{"formula": "CuCrGeS4", "sg": "No. 12", "case": "neutral antisite germanium on the sulfur sublattice (GeS) (next to 1 Cr, 1 Cu and 2 Ge), 28-atom cell", "xc": "PBEsol+SOC", "remark": "doubtful: the moment doesn't fit the electron count, so bands are partly filled on this k-mesh", "net spin moment of the cell [μB]": 1.235, "largest spin moment on one atom [μB]": 2.784, "largest orbital moment on one atom, in size [μB]": 0.021}